First-principles data

DFT-LDA run on wurtzite GaN with Li on 4.17% of the cation sites and Nb on 4.17% of the cation sites, stress-free, one quasi-random Ga44Li2Nb2N48 cell (remark: not checked against measurements) finished: lattice constant a = 3.168 Å, c-axis lattice parameter = 5.142 Å